Crystal  Space group  System  Functional  Density of states N(E) averaged over approximately EF ± 0.2 eV [states/eV per atom]  Mean Fermi velocity ⟨vF⟩ [10⁵ m/s]  Total energy per atom referenced to zero strain [meV/atom]  Mean biaxial stress (tension positive) [GPa]
VAl  P-6m2  +4.5% biaxial strain in the (0001) plane  PBEsol  0.775  3.517  53.15  12.35